{"compound": "gaseous WOCl4(OMe2)", "system": "name: tetrachloro(dimethyl ether)oxotungsten", "method": "ωB97M-V//ωB97X-D3(BJ)", "cation relaxation energy (E_relaxed − E_neutral geometry) [eV]": -0.98, "anion relaxation energy (E_relaxed − E_neutral geometry) [eV]": -0.26}
{"compound": "gaseous SeMe(iPr)", "system": "name: isopropyl(methyl)selenium", "method": "ωB97M-V//ωB97X-D3(BJ)", "cation relaxation energy (E_relaxed − E_neutral geometry) [eV]": -0.05}
{"compound": "gaseous GaH2(NEt2)", "system": "name: (diethylamido)dihydridogallium", "method": "ωB97M-V//ωB97X-D3(BJ)", "cation relaxation energy (E_relaxed − E_neutral geometry) [eV]": -0.42}
{"compound": "gaseous In(Me-amd)", "system": "name: (N,N'-dimethylacetamidinato)indium", "method": "ωB97M-V//ωB97X-D3(BJ)", "cation relaxation energy (E_relaxed − E_neutral geometry) [eV]": -0.29}
{"compound": "gaseous Al(tBu)3", "system": "name: tris(tert-butyl)aluminium", "method": "ωB97M-V//ωB97X-D3(BJ)", "cation relaxation energy (E_relaxed − E_neutral geometry) [eV]": -0.73}
{"compound": "gaseous Al(CH2tBu)Cl2", "system": "name: dichloro(neopentyl)aluminium", "method": "ωB97M-V//ωB97X-D3(BJ)", "cation relaxation energy (E_relaxed − E_neutral geometry) [eV]": -0.90}
{"compound": "gaseous WF2Cl", "system": "name: chlorodifluorotungsten", "method": "ωB97M-V//ωB97X-D3(BJ)", "remark": "a ground state's spin is unsure", "cation relaxation energy (E_relaxed − E_neutral geometry) [eV]": -0.53}
{"compound": "gaseous BEt3", "system": "name: triethylborane", "method": "ωB97M-V//ωB97X-D3(BJ)", "cation relaxation energy (E_relaxed − E_neutral geometry) [eV]": -0.83}
{"compound": "gaseous GeCp2", "system": "name: bis(cyclopentadienyl)germanium", "method": "ωB97M-V//ωB97X-D3(BJ)", "energy change of the cation on relaxation from the neutral geometry (cation consists of weakly bound fragments) [eV]": -0.75}
{"compound": "gaseous SiCl2Br", "system": "name: bromodichlorosilyl radical", "method": "ωB97M-V//ωB97X-D3(BJ)", "cation relaxation energy (E_relaxed − E_neutral geometry) [eV]": -1.23, "anion relaxation energy (E_relaxed − E_neutral geometry) [eV]": -1.01}
{"compound": "gaseous W(CO)3(NH3)", "system": "name: amminetricarbonyltungsten", "method": "ωB97M-V//ωB97X-D3(BJ)", "cation relaxation energy (E_relaxed − E_neutral geometry) [eV]": -0.26, "anion relaxation energy (E_relaxed − E_neutral geometry) [eV]": -0.17}
{"compound": "gaseous AsCl2(OEt)", "system": "name: dichloro(ethoxy)arsine", "method": "ωB97M-V//ωB97X-D3(BJ)", "remark": "the ion is at best metastable", "cation relaxation energy (E_relaxed − E_neutral geometry) [eV]": -0.73}
{"compound": "gaseous YCl3(AsH3)", "system": "name: (arsine)trichloroyttrium", "method": "ωB97M-V//ωB97X-D3(BJ)", "remark": "an electronic state is unsure", "cation relaxation energy (E_relaxed − E_neutral geometry) [eV]": -1.46}
{"compound": "gaseous ZrF4(NHMe2)", "system": "name: (dimethylamine)tetrafluorozirconium", "method": "ωB97M-V//ωB97X-D3(BJ)", "energy change of the cation on relaxation from the neutral geometry (cation consists of weakly bound fragments) [eV]": -2.17}
{"compound": "gaseous Al(acac)", "system": "name: (acetylacetonato)aluminium", "method": "ωB97M-V//ωB97X-D3(BJ)", "cation relaxation energy (E_relaxed − E_neutral geometry) [eV]": -0.50, "anion relaxation energy (E_relaxed − E_neutral geometry) [eV]": -0.30}
{"compound": "gaseous SbCl2(NMe2)", "system": "name: dichloro(dimethylamido)antimony", "method": "ωB97M-V//ωB97X-D3(BJ)", "cation relaxation energy (E_relaxed − E_neutral geometry) [eV]": -0.64}
{"compound": "gaseous CH2=NH", "system": "name: methanimine", "method": "ωB97M-V//ωB97X-D3(BJ)", "cation relaxation energy (E_relaxed − E_neutral geometry) [eV]": -0.75}
{"compound": "gaseous CoCl2(NH3)", "system": "name: amminedichlorocobalt", "method": "ωB97M-V//ωB97X-D3(BJ)", "cation relaxation energy (E_relaxed − E_neutral geometry) [eV]": -0.33, "anion total energy change from the neutral's equilibrium geometry to its own (a weakly bound complex of fragments) [eV]": -0.31}
{"compound": "gaseous Zn(NEt2)2", "system": "name: bis(diethylamido)zinc", "method": "ωB97M-V//ωB97X-D3(BJ)", "cation relaxation energy (E_relaxed − E_neutral geometry) [eV]": -0.22}
{"compound": "gaseous InCl(NH3)", "system": "name: amminechloroindium", "method": "ωB97M-V//ωB97X-D3(BJ)", "cation relaxation energy (E_relaxed − E_neutral geometry) [eV]": -0.54}
{"compound": "gaseous ScH2(OH)", "system": "name: dihydrido(hydroxo)scandium", "method": "ωB97M-V//ωB97X-D3(BJ)", "ΔE for cation relaxation from the neutral equilibrium structure to a rearranged structure [eV]": -2.66, "anion relaxation energy (E_relaxed − E_neutral geometry) [eV]": -0.17}
{"compound": "gaseous SiCl2(OH2)", "system": "name: aquadichlorosilicon", "method": "ωB97M-V//ωB97X-D3(BJ)", "cation relaxation energy (E_relaxed − E_neutral geometry) [eV]": -0.96}
{"compound": "gaseous PO(OMe)2", "system": "name: dimethoxooxophosphorus", "method": "ωB97M-V//ωB97X-D3(BJ)", "cation relaxation energy (E_relaxed − E_neutral geometry) [eV]": -1.56, "anion relaxation energy (E_relaxed − E_neutral geometry) [eV]": -1.05}
{"compound": "gaseous PdO", "system": "name: palladium monoxide", "method": "ωB97M-V//ωB97X-D3(BJ)", "cation relaxation energy (E_relaxed − E_neutral geometry) [eV]": -0.04, "anion relaxation energy (E_relaxed − E_neutral geometry) [eV]": 0.00}